gas-phase reaction Ni(Me-amd)2 → Ni(Me-amd) + Me-amd, Me-amd: N,N'-dimethylacetamidinate
functional: ωB97M-V//PBE0-D3(BJ)
remark: not checked against measurements; unsure, as CCSD(T) disagrees
reaction enthalpy at 298 K: 346.1 kJ/mol

gas-phase reaction AlMe2(NEt2) → AlMe2(NHEt) + C2H4
functional: ωB97M-V//PBE0-D3(BJ)
remark: not checked against measurements
reaction enthalpy at 298 K: 70.7 kJ/mol
reaction Gibbs energy, ΔrG, at T = 298 K and p = 1 bar: 19 kJ/mol
reaction Gibbs energy, ΔrG, at T = 500 K and p = 1 bar: -17 kJ/mol
reaction Gibbs energy, ΔrG, at T = 700 K and p = 1 bar: -53 kJ/mol

the gas-phase reaction Al(Me-amd)(C2H5)2 → Al(Me-amd) + CH3CH2CH2CH3, Me-amd: N,N'-dimethylacetamidinate
functional: r2SCAN-D4//PBE0-D3(BJ)
remark: not checked against measurements
reaction enthalpy at 298 K: 164.2 kJ/mol

silyl-transfer reaction Al(C2H5)3 + Si2H6 → Al(C2H5)2(SiH3) + SiH3CH2CH3 in the gas phase
functional: PBE0-D3(BJ)//ωB97X-D3(BJ)
remark: not checked against measurements
enthalpy of reaction at 298 K: -9.5 kJ/mol